Computed values

Compound, Case, Functional, Remark, Decadic logarithm of the uptake rate ratio r(Cu(111))/r(SiOCH) at 250 °C, Decadic logarithm of the uptake rate ratio r(Cu(111))/r(SiOCH) at 350 °C
pristine Cu(111) against a methylated amorphous SiO₂ model of SiOCH bearing 2.8 Si-CH₃ and 1.4 OH groups per nm², "initial uptake of bis(ethylcyclopentadienyl)ruthenium after the inhibitor 2,2,6,6-tetramethyl-3,5-heptanedione (enol) (100 Pa; a layer with a one-molecule gap in each cell wherever it stays), precursor partial pressure 10 Pa", transition-state theory on r2SCAN+rVV10 (no better than guessing on published processes), "this method missed its lab check on sticking probabilities; first steps on ideal surfaces, not a film's selectivity; one patch of a glass that a learned potential made; the slab may have a lower form; this approach missed its lab check on selectivity; uptake on Cu(111) may be too high; uptake on SiOCH may be too high", 12.1, 9.5